Calculated properties

N_O with added F near the a-Al2O3/a-InGaZnO4 interface, 2.5 Å into the amorphous InGaZnO4 from interface 1 by DFT-HSE06 (remark: one site in one model; this method missed its lab check) → isotropic HFCC (14N) of the atom with the largest spin population, charge state -1 24.9 MHz
2H-AlN, Y_Al-O_N pair, in its lowest form at each charge by DFT-HSE06 (remark: not checked against measurements) → thermodynamic transition level ε(+1/-1) relative to the valence band maximum at a hydrostatic volumetric strain of -1.5% 5.077 eV, thermodynamic transition level ε(+1/-1) relative to the valence band maximum at a hydrostatic volumetric strain of +1.5% 4.940 eV, Fermi level above E_V at which the stable charge state changes between +1 and -1, with -2% biaxial strain in the (001) plane 5.240 eV, Fermi level above E_V at which the stable charge state changes between +1 and -1, with +2% biaxial strain in the (001) plane 4.769 eV, (+1/-1) charge transition level above the VBM at -1% strain under uniaxial stress along [100], most favorable defect orientation 5.066 eV, (+1/-1) charge transition level above the VBM at +1% strain under uniaxial stress along [100], most favorable defect orientation 4.966 eV
cleavage of the SiFBr–Br bond in gas-phase SiFBr2 by ωB97M-V//ωB97X-D3(BJ) (remark: not checked against measurements) → 0 K bond dissociation energy 1.87 eV
H* + W(OH)F4* → H2O* + WF4* on Si-terminated tetragonal WSi2(112) by harmonic transition-state theory on RPBE//rev-vdW-DF2 (remark: only an estimate, as no saddle converged) → log10 of the forward rate constant in site⁻¹ s⁻¹ at 200 °C and unit coverages -4.3, log10 of the forward rate constant in site⁻¹ s⁻¹ at 300 °C and unit coverages -0.9, log10 of the forward rate constant in site⁻¹ s⁻¹ at 400 °C and unit coverages 1.5, 300 °C reverse rate constant per site at unit coverages, log10(k/s⁻¹) 6.7
gas-phase dissociative electron attachment e⁻ + tBuBr → CH3CBrCH3 + CH3⁻, parent molecule: tert-butyl bromide by r²SCAN-D4//ωB97X-D3(BJ) (remark: not checked against measurements) → 0 K thermochemical threshold energy 3.43 eV
perovskite SrTiO3 with 2 interstitial H and 1 Sr vacancy in 8 formula units, lowest arrangement found, stress-free, space group Pm, pseudocubic axes a ≤ b ≤ c by PBEsol on r²SCAN+rVV10 geometries (remark: not checked against measurements) → site-averaged aa component of the O Born effective charge tensor -3.04 e, average Z*_bb(O) -2.85 e, mean Born effective charge Z*_cc of O -2.89 e, site-averaged aa component of the H Born effective charge tensor 0.39 e, average Z*_bb(H) 0.44 e, mean Born effective charge Z*_cc of H 0.37 e
5-atom Nb cluster on single-layer hexagonal BN, unreacted with the surface by r²SCAN+rVV10 (remark: this method missed its lab check) → energy of the heaped or upright form less the flat-lying form -0.73 eV
GaMe3 adsorbed on dried amorphous SiO2, with strained, exposed Si and 1.4 free OH per nm², coverage 0.69 per nm², intact by r²SCAN+rVV10 (remark: one small patch, and a learned potential made the glass; the surface is metastable, as it has a lower form; at best metastable, as a reacted form is lower in r2SCAN+rVV10) → surface distortion energy 0.03 eV, adsorbate distortion energy 0.07 eV, adsorbate-slab interaction energy, excluding deformation energies -0.85 eV, change in nonlocal dispersion energy on adsorption -0.33 eV
Ge dangling bond (backed by three Ge) with added F near the interface of nitrided GeO2 on Ge(001), 0.9 Å into the Ge from interface 1 by DFT-HSE06 (remark: one site in one model; the site was built around H, so may be tight; a lower structure may be missing; not checked against measurements) → energy of the passivation reaction with respect to free F2 molecules, for a Fermi level at the center of the Ge bandgap (negative values exothermic) -3.14 eV, energy of the passivation reaction consuming HF and liberating 1/2 H2, for a Fermi level in the middle of the Ge gap (negative values exothermic) -0.23 eV
the aqueous cleavage of the Si-N bond of Si(NH2)3-N(CH3)2 (a cluster model of SiCN) by HF2⁻, 3 further explicit waters, etchant at 1 mol/L, associative path by PBE0-D3(BJ)/SMD//B3LYP-D4 (remark: this method missed its lab check) → ΔG_RC relative to isolated reactants (T = 25 °C) 5.3 kJ mol⁻¹, Gibbs energy of activation Δ‡G for TS1 measured from the isolated reactants (formation of the Si-F bond, 25 °C) 31.0 kJ mol⁻¹, ΔG(INT) vs. separated reactants (adduct, 25 °C) -19.8 kJ mol⁻¹, free energy of the second transition state (Si–N bond breaking) relative to the isolated reactants at 25 °C -8.8 kJ mol⁻¹, ΔG(separated reactants → product complex) at 25 °C -38.0 kJ mol⁻¹
Zn segregant at the Ta-terminated Cu(111)/WC-type TaN(0001) coincidence interface, one solute atom per 0.66 nm², matched at 4:3 surface cells, rotated by 30°, TaN strained by -0.6% and -0.6% by DFT-r2SCAN (remark: not checked against measurements; an idealized interface, with no sites tried inside the TaN) → lowest segregation energy, referenced to a substitutional site in bulk Cu (negative values favour segregation) -0.06 eV
anatase TiO2 with 1 Al for Ti and 1 P for Ti in 16 formula units, lowest arrangement found, stress-free, space group P1 by r²SCAN+rVV10 (remark: not checked against measurements) → O-projected weight of the valence band edge 0.96, Ti character of the CBM 0.97
InGaZnO4 with an amorphous structure, Ga atom (neighbours O at 1.83, 1.85, 1.86 and 1.87 Å; nearest metal Zn at 2.88 Å; 3.97 Å from the defect) at interstitial H (charge +1; as a hydroxyl; nearest metals In at 2.6 Å, Ga at 2.7 Å, Zn at 2.7 Å, Zn at 2.8 Å and Ga at 3.0 Å) by HSE06 on r²SCAN geometries (remark: such values missed their lab check; a learned potential made the glass) → C_Q(⁷¹Ga) -12.1 MHz, η_Q 0.47
the reaction RhCl(PF3)2* → Rh(PF3)2* + Cl* on Rh(111) precovered with 5.7 NH per nm², 1.57 nm² cell by rev-vdW-DF2 → Rh–Cl distance in the transition state, breaking bond 2.98 Å, transition-state imaginary-mode wavenumber with immobile slab atoms, sign dropped 85 cm⁻¹, q_Bader(ads) at the TS -0.68 e, ZPE correction to the forward barrier -0.01 eV
gaseous SnCl3(OiPr), name: trichloro(isopropoxo)tin by binary-encounter-Bethe (BEB) theory on Hartree-Fock orbitals with an ωB97M-V threshold (remark: not checked against measurements) → total electron impact ionisation cross-section at 12 eV 0.143 Å², total electron impact ionisation cross-section at 15 eV 1.54 Å², total electron impact ionisation cross-section at 20 eV 6.30 Å², total electron impact ionisation cross-section at 30 eV 13.3 Å², total electron impact ionisation cross-section at 50 eV 19.3 Å², total electron impact ionisation cross-section at 70 eV 20.6 Å²
gaseous Ir(CO)(NO), name: carbonyl(nitrosyl)iridium by ωB97M-V//ωB97X-D3(BJ) (remark: spin-contaminated) → energy of the relaxed anion relative to the anion at the neutral geometry -0.30 eV
near-interface O vacancy with incorporated NH in model 2 of the a-SiO2/a-InGaZnO4 stack, 6.6 Å into the amorphous InGaZnO4 from interface 1 by HISS (remark: one site in one model; shallow levels aren't counted; the passivant doesn't stay bonded at the defect) → stable charge state at the VBM of amorphous InGaZnO4 2 e, equilibrium charge state at E_F = E_C in a-InGaZnO4 0.00 e
the reaction SiH4* + Cl* → SiH3* + HCl* on Si-terminated hexagonal MoSi2(10-11) by harmonic transition-state theory on optB88-vdW//rev-vdW-DF2 (remark: the same calculation in rev-vdW-DF2 missed its lab check on barriers) → log10 of the forward rate constant in site⁻¹ s⁻¹ at 200 °C and unit coverages -6.8, log10 of the forward rate constant in site⁻¹ s⁻¹ at 300 °C and unit coverages -3.5, log10 of the forward rate constant in site⁻¹ s⁻¹ at 400 °C and unit coverages -1.2, 300 °C reverse rate constant per site at unit coverages, log10(k/s⁻¹) 2.5
atomic H adlayer on Al-terminated Al3Ta(110), 1.4 nm² cell by optB88-vdW//rev-vdW-DF2 (remark: not checked against measurements; lies above a mixture of thinner and denser layers in rev-vdW-DF2) → average formation energy per adsorbate at a coverage of 4.3 nm⁻², relative to gas-phase H2 -0.11 eV
bare RuAl(110) surface, surface Ru atom (bonded to 6 Al and 4 Ru, and to Cl of the adsorbate; 0.1 Å above the adsorbate-free surface's top heavy atom; one of 2 alike) beside intact adsorbed SiHCl3, coverage 1.00 per nm² by PBEsol ΔSCF on r²SCAN+rVV10 geometries (remark: its lab check passed, but had no case like this; its calibration, in a metal, may not carry over; at best metastable, as a reacted form is lower) → ruthenium 3d5/2 electron binding energy below the Fermi level after calibration against a single experimental peak 278.71 eV
Ni on Ti(0001) in pseudomorphic registry, 2 monolayers by r²SCAN+rVV10 (remark: the slab's magnetism may be an artefact) → electronic work function (EWF) 4.16 eV, nearest-neighbour distance between first-layer atoms and substrate Ti atoms 2.47 Å, top-layer spin magnetic moment per atom (Hirshfeld, absolute value) 1.05 μ_B, d-band center (ε_d) of the topmost layer relative to E_F -1.74 eV
gas-phase reaction WF4 + NH3 → WF3(NH2) + HF by ωB97M(2)//PBE0-D3(BJ) (remark: not checked against measurements; the barrier from the reactants' complex may be much higher) → Δ‡H (one step, 298 K, from separated reactants) 63.0 kJ mol⁻¹
SiF3N(CH3)2* -> SiF2N(CH3)2* + F* on PtSi(011) with Si termination, in the b < a < c setting by harmonic transition-state theory on rev-vdW-DF2 (remark: this method missed its lab check on barriers) → log10(k_f/s⁻¹) at 200 °C 8.1, log10(k_f/s⁻¹) at 300 °C 8.8, log10(k_f/s⁻¹) at 400 °C 9.4, 300 °C reverse rate constant per site at unit coverages, log10(k/s⁻¹) -1.2, log10 of the probability of reaction per surface impingement from the gas at 300 °C -2.9
alpha-Al2O3 (R-3c), interstitial W, charge +1, spin 1/2, about Ci symmetry, nucleus: Al with 6 O at 1.83 to 2.01 Å, 2.86 Å from the atom with the most spin, mean of 2 alike by DD-PBE0 on HSE06 geometries (remark: the sign means little, as η is near 1) → ²⁷Al quadrupolar coupling constant -2.99 MHz